{"formula": "intermetallic Zr₆AuZn₅", "sg": "Immm", "xc": "r²SCAN", "electrons per atom (filled shells, Zr 4d)": 3.4, "band centre from the Fermi level (filled shells, Zr 4d) [eV]": -1.74, "electrons per atom (filled shells, Au 5d)": 9.5, "band centre from the Fermi level (filled shells, Au 5d) [eV]": -5.17, "electrons per atom (filled shells, Zn 3d)": 9.9, "band centre from the Fermi level (filled shells, Zn 3d) [eV]": -7.30}
{"formula": "intermetallic ZrInAl₂", "sg": "P4/mmm", "xc": "r²SCAN", "wavelength (dip in reflectance) [nm]": 610, "reflectance (dip in reflectance) [%]": 44}
{"formula": "intermetallic Nb₆VW₂", "sg": "C2/m", "xc": "r²SCAN", "volume [Å³/atom]": 17}
{"formula": "C₁₂H₁₅ClN₄O₃", "sg": "P1̄", "xc": "r²SCAN+rVV10", "formation energy [eV/atom]": -0.3}
{"formula": "strontium manganese antimonide Sr₂MnSb₂", "sg": "Pnma", "xc": "r²SCAN+rVV10", "distance to the next valence band of its spin [eV]": 0.13}
{"formula": "Ba₅As₂O₂", "sg": "Fmmm", "xc": "r²SCAN+rVV10", "electron effective mass [m_e]": 0.37}
{"formula": "intermetallic NiRhSn", "sg": "P4/nmm", "xc": "r²SCAN", "colour CIELAB (L*)": 78, "colour CIELAB (a*)": -1, "colour CIELAB (b*)": 5, "colour CIELAB (C*)": 6}
{"formula": "intermetallic Mg₂Pd₃In₂", "sg": "R3̄m", "xc": "r²SCAN", "wavelength (dip in reflectance) [nm]": 390, "reflectance (dip in reflectance) [%]": 34}
{"formula": "thallium uranium sulfide Tl₅US₅", "sg": "C2/m", "xc": "r²SCAN+rVV10", "electron effective mass [m_e]": 3.70}
{"formula": "Sr2CaSnSe4", "sg": "P2/m", "xc": "r²SCAN+rVV10", "field gradient Vzz (Ca) [×10²¹ V/m²]": 0.21, "field gradient's asymmetry (Ca)": 0.17, "quadrupole coupling size (Ca) [MHz]": 0.203, "highest NQR line (Ca) [MHz]": 0.043, "field gradient Vzz (Sn) [×10²¹ V/m²]": 0.32, "field gradient's asymmetry (Sn)": 0.44}
{"formula": "intermetallic ScAu₃", "sg": "Pmmn", "xc": "HSE06", "calculated band gap [eV]": 0.0}
{"formula": "intermetallic BaScMgPt₂", "sg": "I4̄m2", "xc": "r²SCAN", "absorption of a small sphere in water (400 to 700 nm) [μm²/μm³]": 21, "absorption of a small sphere in water (700 to 1350 nm) [μm²/μm³]": 6.6}
{"formula": "strontium yttrium vanadium oxide Sr₂YVO₆", "sg": "C2/m", "xc": "r²SCAN", "bulk over shear modulus": 2.67, "longitudinal sound speed [km/s]": 6.69, "transverse sound speed [km/s]": 3.34, "mean sound speed [km/s]": 3.75, "Debye temperature [K]": 472, "minimum lattice thermal conductivity [W/(m K)]": 1.3}
{"formula": "C₁₄H₁₂CdN₈S₂", "sg": "C2/c", "xc": "r²SCAN+rVV10", "electron effective mass [m_e]": 6.10}
{"formula": "intermetallic VRuPd", "sg": "Cmc2₁", "xc": "r²SCAN", "remark": "metallic, and in good metals electrons carry most of the heat", "bulk over shear modulus": 2.81, "longitudinal sound speed [km/s]": 5.75, "transverse sound speed [km/s]": 2.83, "mean sound speed [km/s]": 3.17, "Debye temperature [K]": 393, "minimum lattice thermal conductivity [W/(m K)]": 1.1}
{"formula": "silver mercury uranium sulfide Ag₂Hg₃US₆", "sg": "C2/m", "xc": "r²SCAN+rVV10", "distance to the next valence band [eV]": 0.01}
{"formula": "yttrium scandium fluoride YScF₆", "sg": "Fm3̄m", "xc": "HSE06", "calculated least direct gap [eV]": 9.37, "calculated band gap with spin-orbit coupling [eV]": 9.35}
{"formula": "Sr2Pd5Si3", "sg": "Ibam", "xc": "r²SCAN", "formation energy [eV/atom]": -0.7}
{"formula": "C₁₈H₁₆CuNa₂O₁₆", "sg": "P1̄", "xc": "r²SCAN+rVV10", "gap slope with pressure [meV/GPa]": 2.2, "calculated gap slope with log volume [eV]": -0.05, "hydrostatic bulk modulus [GPa]": 23.9}
{"formula": "Tl₂InAt₃", "sg": "Immm", "xc": "r²SCAN+rVV10", "hole mass (along b) [m_e]": 0.25, "hole mass (along c) [m_e]": 0.37, "hole mass (along a) [m_e]": 0.41}
{"formula": "europium gallium germanide Eu₃Ga₄Ge₆", "sg": "C2/m", "xc": "r²SCAN", "mean interband ε2 from 800 to 2500 nm": 18}
{"formula": "lithium copper manganese oxide Li₃Cu₃MnO₈", "sg": "R3̄m", "xc": "r²SCAN shifted to the HSE06 gap", "calculated onset above band gap [eV]": 0.48, "onset of direct absorption at 10 per μm [eV]": 2.93, "direct absorption at 589 nm [per μm]": 0.00, "efficiency of an ideal solar cell 0.5 μm thick by direct absorption [%]": 6.7}
{"formula": "C₆H₁₈MgN₄O₁₂S₂", "sg": "P1̄", "xc": "HSE06", "calculated band gap [eV]": 6.2}
{"formula": "lanthanum scandium gold germanide La₂ScAu₃Ge₄", "sg": "P4̄m2", "xc": "r²SCAN", "density [g/cm³]": 9.26}
{"formula": "Zr₃GeC₂", "sg": "P6₃/mmc", "xc": "r²SCAN", "band centre from the Fermi level (filled shells, C 2p) [eV]": -3.21}
{"formula": "intermetallic LaPd₂Bi", "sg": "Pmmn", "xc": "r²SCAN", "elastic constant (C44) [GPa]": 0.1, "elastic constant (C55) [GPa]": 23.6, "elastic constant (C66) [GPa]": 22.8}
{"formula": "intermetallic RbEuBi", "sg": "P4/nmm", "xc": "r²SCAN+rVV10", "formation energy [eV/atom]": -0.8}
{"formula": "cesium beryllium bromide Cs₂BeBr₄", "sg": "P2₁/m", "xc": "r²SCAN+rVV10", "field gradient Vzz (Be) [×10²¹ V/m²]": 0.12, "field gradient's asymmetry (Be)": 0.28, "quadrupole coupling size (Be) [MHz]": 0.154, "highest NQR line (Be) [MHz]": 0.078}
{"formula": "scandium zirconium oxide ScZr₃O", "sg": "Pm3̄m", "xc": "r²SCAN", "mean Bader charge (Sc) [e]": 1.20, "mean Bader charge (Zr) [e]": 0.12, "mean Bader charge (O) [e]": -1.57}
{"formula": "calcium nickel boride Ca₂Ni₃B₆", "sg": "Cmmm", "xc": "r²SCAN", "elastic constant (C44) [GPa]": 123, "elastic constant (C55) [GPa]": 154, "elastic constant (C66) [GPa]": 130}
{"formula": "intermetallic Sr₂Au₃Ga₄Al", "sg": "P4̄m2", "xc": "r²SCAN", "reflectance (450 nm) [%]": 52, "reflectance (550 nm) [%]": 63, "reflectance (633 nm) [%]": 59, "reflectance (650 nm) [%]": 59}
{"formula": "Pd3AuBi", "sg": "P21/m", "xc": "r²SCAN", "bulk modulus [GPa]": 139}